With HSE06, we obtain for Zn₃CuO (space group Pm-3m) (fixed Ni₃CuO cell) an average DOS within approximately ±0.2 eV of the Fermi level of 0.129 states/eV per atom.